Formula & Symmetry & Case & Functional & Remark & Result \\
\hline
slab model of the tetragonal ZrO₂ (112) surface (P42/nmc, free-standing, 8 cation layers) & - & indexed with a = 3.6 Å, b = 3.6 Å, c = 5.2 Å, clean slab biaxially strained by -1.5% & r2SCAN+rVV10 & not checked against measurements & surface energy σ (mean of both faces, relative to the equally strained crystal) 1.90 J/m^2; total energy referenced to the zero-strain bulk monoclinic phase (space group P21/c) 608.1 meV per cation; total energy of the uncleaved crystal at matching strain relative to that of undeformed monoclinic bulk (space group P21/c) 76.4 meV per cation; absolute difference in E_vac between the top and bottom surfaces 0.00 eV \\
slab model of the tetragonal HfO₂ (112) surface (P42/nmc, free-standing, 8 cation layers) & - & hkl relative to a 3.6 Å × 3.6 Å × 5.2 Å cell, unpassivated & r2SCAN on r2SCAN+rVV10 geometries & not checked against measurements; it may have no barrier to the lower form; only metastable & surface energy σ (mean of both faces) 1.83 J/m^2; energy with respect to the bulk monoclinic (P21/c) phase 667.9 meV per cation; absolute difference in E_vac between the top and bottom surfaces 0.03 eV \\
free-standing (1̄11) slab of monoclinic (P21/c) Hf₀.₅Zr₀.₅O₂ with 5 cation layers & - & hafnium and zirconium occupying alternate planes, 5 H₂O added to each face of the 44 Å² cell & r2SCAN+rVV10 & this method missed its lab check & surface energy σ (mean of both faces, relative to the crystal and free H2O at 0 K) -0.69 J/m^2; binding energy per adsorbed H₂O relative to the pristine film (negative for favorable binding) -1.165 eV \\
RuAl & Pm3̄m, #221 & (2 2 1̄) face, unreconstructed vicinal with (110) terraces, minimum-energy edge termination in PBEsol with chemical potentials halfway between their limits, least coordinated site 7-coordinate Al, 0.5 extra Al per repeat compared with bulk and terraces & PBEsol & not checked against measurements & surface energy σ (chemical potentials midway between the pure elements' limits) 2.50 J/m^2 \\
a free-standing (100) film of 6 cation layers cut from rutile (P42/mnm) TiO2 & - & 2×2 cell, with 3 HCl taken up on each face per 54 Å² cell & r2SCAN on r2SCAN+rVV10 geometries & not checked against measurements & surface energy σ (mean of both faces, relative to the crystal and free HCl at 0 K) 0.21 J/m^2; binding energy per adsorbed HCl relative to the pristine film (negative for favorable binding) -0.798 eV \\